Simulation summary

[r2SCAN meta-GGA] CoN (F-43m): mean atomic volume = 9.4 Å3/atom
[PBEsol+D3] tetragonal ordered AlP0.5Sb0.5 (No. 115), (110)-plane biaxial strain: +1%: calculated lowest direct bandgap = 0.530 eV